Calculations on GaAlSb2 (space group P3m1) (+1.5% uniaxial strain along [1-100], other dimensions held) with HSE06@PBE yield a computed band gap of 0.67 eV.

Calculations on Lu2ScMg9 (space group P-3m1) with PET-OMAD-S (machine-learned potential) yield a formation energy of 0.01 eV per atom.

Calculations on TiVSi2 (space group Pmm2) (+1.2% biaxial strain in the (010) plane) with PBE yield a density of states within about 0.4 eV of the Fermi level of 0.711 states/eV per atom, an energy relative to the unstrained cell of 1.709 meV/atom and a mean in-plane stress, positive in tension of 1.821 GPa.

In experiments on C (diamond, Fd-3m), the shear modulus is 540 GPa (298 K, polycrystalline average) and the Young's modulus is 1200 GPa (298 K). Calculations on rhombohedral graphite (C) (space group R-3m) (started as R-3m (form 2)) with GFN1-xTB (tight binding) yield a shear modulus (Hill average) of 110.5 GPa, a Young's modulus (Hill average) of 275.4 GPa, an elastic constant C11 of 1169 GPa, an elastic constant C12 of 336.6 GPa, an elastic constant C13 of 2.08 GPa and an elastic constant C33 of 23.84 GPa.

With PBEsol, we obtain for ordered CaMg1.75Zn0.25 (space group Amm2) (+2% biaxial strain in the (001) plane, other dimensions held) a density of states within about 0.4 eV of the Fermi level of 0.675 states/eV per atom and a mean in-plane stress, positive in tension of 1.441 GPa.

Calculations on CdHg2Te3 (space group Imm2) (+2.4% biaxial strain in the (001) plane) with MACE-MPA-0 (machine-learned potential) yield a volume of 37.4 Å³ per atom.

With RPBE, we obtain for ordered BaZr0.5Ti0.5Se3 (space group P-3m1) (at 4.5 GPa) a density of states within about 0.2 eV of the Fermi level of 0.313 states/eV per atom.

Calculations on SnSi5 (space group P3m1) (+2.4% shear strain between [0001] and [11-20]) with r2SCAN (remark: doubtful: the gap is so narrow that the bands may be crossed or inverted) yield a computed smallest direct gap of 0.687 eV.

Calculations on Mg3SSeTe (space group P3m1) (at 0.5 GPa) with HSE03 yield a computed smallest direct gap of 2.077 eV.

Calculations on Al4As3N (space group P-43m) with optB86b-vdW yield a volume of 19.2 Å³ per atom.

Calculations on Ti2V2Si3Hf (space group Pmmm) with PBE yield a volume of 15.0 Å³ per atom.

Calculations on ZrTi2Cr2N5 (space group R3m) (+3% uniaxial strain along [0001]) with PBE yield a spin polarisation near the Fermi level of -22.10 % and a uniaxial stress, positive in tension of 9.043 GPa.

Calculations on ordered GeTi0.5Zr0.5O3 (space group P4/mmm) with PBEsol yield a computed smallest direct gap of 1.599 eV.

Calculations on La2Ir2Ga3Sb3 (space group Cm) with vdW-DF-cx yield a density of states within about 0.2 eV of the Fermi level of 0.358 states/eV per atom.

With WC, we obtain for YSc3InN5 (space group Imm2) (remark: doubtful: it includes the strain energy of another functional's geometry) a formation energy of -1.53 eV per atom.

Calculations on TaRu2IrO8 (space group Imm2) (at 10 GPa) with r2SCAN yield a volume of 10.5 Å³ per atom.

Calculations on TiMoSe2Te2 (space group P-6m2) (+1.6% biaxial strain in the (0001) plane) with PBE+D3(BJ) yield a lattice constant a of 3.463 Å, a lattice constant c of 13.20 Å, a density of 6.745 g/cm³, a mean distance to the nearest neighbour of 2.656 Å, a shortest distance from Ti to its first shell of neighbours of 2.742 Å and a longest distance from Ti to its first shell of neighbours of 2.742 Å.

With PET-OMat-S (machine-learned potential), we obtain for PbSnO3 (space group P4mm) (at 4 GPa) an enthalpy relative to the Pm-3m structure of -16.14 meV/atom.

With SevenNet-0 (machine-learned potential), we obtain for ScZrCo4 (space group F-43m) (remark: without LO-TO splitting) a highest zone-center phonon of 294 cm⁻¹.

With PBEsol, we obtain for TaNb3As2P2 (space group Pmm2) (-2.4% biaxial strain in the (001) plane) an energy relative to the unstrained cell of 22.38 meV/atom and a mean in-plane stress, positive in tension of -9.031 GPa.

Calculations on BaZrAl4Ge4 (space group P2/m) (-1% biaxial strain in the (001) plane) with PBE (remark: doubtful) yield an energy relative to the unstrained cell of 1.173 meV/atom.

In the lab, PtSe2 (P-3m1) shows a = 3.732, c = 5.072 Å (CdI2 type) and a density of 9.53 g/cm³. Calculations on 1T-PtSe2 (space group P-3m1) with PBE+D3(BJ) yield a lattice constant a of 3.772 Å, a lattice constant c of 4.819 Å, a density of 9.872 g/cm³, a mean distance to the nearest neighbour of 2.526 Å, a shortest distance from Se to its first shell of neighbours of 2.526 Å and a longest distance from Se to its first shell of neighbours of 2.526 Å.

With LDA, we obtain for Pb2TiNbO6 (space group P4/mmm) a formation energy of -2.68 eV per atom.

Calculations on Hf3CrN4 (space group Pm-3m) (on the lattice of Hf3TiN4) with r2SCAN yield an elastic constant C44 of 152.8 GPa, a largest spin moment on one atom of 3.354 μB, a Poisson's ratio (Hill average) of 0.231, a longitudinal speed of sound in a polycrystal of 6.537 km/s, a transverse speed of sound in a polycrystal of 3.868 km/s and an elastic Debye temperature of 572.1 K.